First-principles data

## Ga$_{3}$Ni$_{4}$Sc$_{4}$Si (space group P2/m)
PET-OMat-S (machine-learned potential) results
E$_{f}$: -0.64 eV/atom

## Ca2PtO4 (space group Pbam)
r2SCAN results
E$_{f}$: -2.21 eV/atom

## Ga$_{2}$InP$_{2}$Sb (space group Imm2)
PBEsol results
E$_{f}$: -0.19 eV/atom

## AsPN$_{2}$F$_{4}$ (space group Cm)
PBEsol+D3(BJ) results
E$_{f}$: -1.31 eV/atom

## Cs2AgAuBr3Cl3 (space group Fmm2)
LDA results
remark: doubtful: it includes the strain energy of another functional's geometry
E$_{f}$: -1.21 eV/atom

## Mo$_{4}$WNb$_{2}$ (space group Fmm2)
PET-OMAD-S (machine-learned potential) results
E$_{f}$: -0.03 eV/atom

## Ta$_{4}$SiSe$_{8}$ (space group F$\bar{4}$3m)
rVV10 results
remark: doubtful: it includes the strain energy of another functional's geometry
E$_{f}$: -0.56 eV/atom

## Y$_{4}$GeBiTe$_{2}$ (space group P2/m)
HSE06 results
E$_{f}$: -1.41 eV/atom

## RhTi$_{2}$ (space group I4/mmm)
OFR2 results
remark: doubtful: it includes the strain energy of another functional's geometry
E$_{f}$: -0.63 eV/atom

## W2Mo4NbCrC8 (space group Cm)
PBEsol results
E$_{f}$: -0.18 eV/atom

## Cu$_{4}$Ag (space group P4/mmm)
MACE-MPA-0 (machine-learned potential) results
E$_{f}$: 0.06 eV/atom

## AgCuNa$_{10}$As$_{4}$ (space group P2/m)
rSCAN results
remark: doubtful: it includes the strain energy of another functional's geometry
E$_{f}$: -0.47 eV/atom